Pt2AuGa2 (space group P4/mbm), (100) surface, 11.1 Å film; r2SCAN meta-GGA; density of states within about 0.2 eV of the Fermi level 0.286 states/eV per atom
FeCoB (space group Ima2); GGA-PBEsol; volume 8.5 Å³ per atom
VNiGa (space group P-6m2); GGA-PBEsol; lattice constant a 4.060 Å; lattice constant c 2.613 Å
Ti4Nb4Ir (space group I4/mmm); HSE06 hybrid DFT (remark: doubtful: it includes the strain energy of another functional's geometry); energy of formation -0.23 eV per atom